When Cr2N (P-31m) is measured, the bulk modulus is 275 GPa. When monoclinic Cr2N [P2_1/c] is calculated with DFT-r2SCAN, the incompressibility is 134 GPa.